Calculated properties

[DFT-PBEsol] (001)-oriented rock-salt zirconium nitride surface in Fm-3m, 11.4 Å slab: work function = 2.39 eV; vs observed: ZrN (Fm-3m): work function 3.9 eV
[DFT-PBEsol] (001)-oriented Pd4CaGe2 surface in P42/mnm, 9.6 Å slab: E_surf = 1.51 J m⁻²
[DFT (r2SCAN)] (110)-oriented AlGa4La surface in Cmcm, 8.6 Å slab: avg. NN distance rNN = 2.673 Å, extent of the slab's atomic coordinates along the surface normal = 7.152 Å, shortest interatomic contact = 2.552 Å
[hybrid DFT (HSE06)] (11-20)-oriented SnTaSe2 surface in P63/mmc, 6.8 Å slab (remark: doubtful): work function = 4.36 eV
[DFT-PBEsol] MgSiO3 post-perovskite in Cmcm, Cr substituting for Si, 8.33% Cr (remark: doubtful): theoretical largest gap near EF = 1.064 eV; vs observed: undoped MgSiO3 (enstatite, Pbca): band gap 8.8 eV (300 K, normal-incidence specular reflectance)
[r2SCAN+D3(BJ)] PdLi2Br6 in P-31m, neutral lithium self-interstitial, 27-atom cell, chemical potentials of the pure elements: formation energy = -2.74 eV
[rMS-RPBEl] Ni2GaO4 in I41/amd, Ge substituting for Ga, 1 in 4: electronic DOS in a window of about ±0.4 eV centered on the Fermi energy = 0.356 states/eV per atom, spin polarisation of the electronic states near the Fermi level = 97.21 %, total spin moment per cell = 13 μ_B, maximum local spin moment = 1.404 μ_B
[hybrid DFT (HSE06)] SbAs2Se6 in C2/c, tin substitutional on arsenic, 1 in every 8 substituted: electronic DOS in a window of about ±0.4 eV centered on the Fermi energy = 0.189 states/eV per atom
[HSEsol] (100)-oriented Sr5S4Se surface in C2/m, 18.4 Å slab: theoretical minimum direct energy gap = 1.724 eV
[DFT (r2SCAN)] (010)-oriented CdMgSSe surface in Pm, 18.7 Å slab: E_surf = 0.50 J m⁻²
[hybrid DFT (HSE06)] (001)-oriented GaCo8 surface in I4/mmm, 5.2 Å slab (remark: doubtful: the cells may be in different spin or electronic states, so their differences needn't come from the stated change): magnetization M = 1.67 μB/atom
[r2SCAN+D3(BJ)] PtCaP in Pmc21, neutral boron interstitial, 24-atom cell, chemical potentials of the pure elements: formation energy = 2.35 eV